Computed values

According to HSE06 on r2SCAN geometries, an In atom (bonded to 6 O; 3.97 Å from the defect) at an O vacancy (charge +2; the missing O was bonded to 3 In and 1 Zn; nearest metals In at 2.2 Å, In at 2.6 Å, Zn at 2.7 Å, In at 2.7 Å and In at 3.3 Å) in amorphous 2:1:1 indium-gallium-zinc oxide (remark: such values missed their lab check, which had only other elements; a learned potential made the glass; includes a lasting rearrangement of the glass) has a ¹¹⁵In NQCC (C_Q) of -295 MHz. According to r2SCAN-D4/SMD//B3LYP-D4, the aqueous cleavage of the Ge-Si bond of Ge(SiH3)3-SiH3 (a cluster model of SiGe) by HF (3 further explicit waters, etchant at 1 mol/L, direct path with no adduct) (remark: this method missed its lab check; ωB97M-V's barriers for Ge and SiGe are far above those from measured etch rates) has a ΔG‡(25 °C, largest rise from reactants or any earlier minimum) of 198.5 kJ mol⁻¹ and a common logarithm of the transition-state theory (TST) rate per bond per second in 1 molar etchant at 25 °C of -22.0. At the HSE06 level, monoclinic (P21/c) ZrO2 with Lu on 6.25% of the cation sites and compensating vacancies on 1.56% of the O sites (stress-free, one quasi-random Zr30Lu2O63 cell) (remark: not checked against measurements) shows a calculated band-gap energy (counting any defect levels) of 5.09 eV. According to DD-PBE0 + transition-state theory with r2SCAN prefactors, molecular H2 trapped interstitially in an amorphous In/Ga/Zn oxide, In:Ga:Zn = 1:1:4 (mean of void-adjacent sites) (remark: a learned potential made the glass; not checked against measurements) has a lg of the lowest-barrier H2 → metal–H + hydroxyl rate in s⁻¹, 0 charge state, 100 °C of 7.3, a lg of the lowest-barrier H2 → metal–H + hydroxyl rate in s⁻¹, 0 charge state, 250 °C of 8.7 and a lg of the lowest-barrier H2 → metal–H + hydroxyl rate in s⁻¹, 0 charge state, 400 °C of 9.4. At the PBE0-D4//rev-vdW-DF2 level, solid Fe(C5H4SiMe3)2 (C5H4SiMe3 has SMILES C[Si](C)(C)c1cc[cH-]c1) (molecular solid, P21/c, 2 f.u. per primitive cell) (remark: the same calculation in rev-vdW-DF2 missed its lab check on differences between like compounds) shows a ΔE_sub (static, no vibrations) of 101.2 kJ mol⁻¹, a sublimation enthalpy at 298 K, estimated as the static lattice energy magnitude minus 2RT of 96.3 kJ mol⁻¹ and a D4 dispersion contribution to the static sublimation energy of 126.0 kJ mol⁻¹. According to r2SCAN+rVV10, phenol adsorbed on bare C54-TiSi2(001) (adsorbed as the whole molecule, 0.64 per square nanometre) (remark: the thin slab distorts; the surface is metastable, as it has a lower form) has a d_min(C_ads-Ti_surf) of 2.45 Å, a d_min(O_ads-Ti_surf) of 2.19 Å, a d_min(C_ads-Si_surf) of 1.98 Å, a largest Δd(C-C) on adsorption of 0.125 Å, a largest C-O bond length change, adsorbed minus free molecule of 0.108 Å and a largest C-H bond length change, adsorbed minus free molecule of 0.017 Å. At the B2GP-PLYP-D3(BJ)//ωB97X-D3(BJ) level, gaseous WCl5(NHMe2) (name: pentachloro(dimethylamine)tungsten) (remark: not checked against measurements) shows a vertical ionisation energy (VIE) of 7.86 eV, an adiabatic ionisation energy of 7.76 eV, a vertical electron affinity (VEA) of 2.77 eV, an adiabatic electron affinity of 3.04 eV and an E(neutral) − E(anion) at the anion's equilibrium geometry of 3.21 eV. At the ωB97M-V//ωB97X-D3(BJ) level, gaseous AuF3 (name: gold trifluoride) shows a lowest-energy spin multiplicity of 1.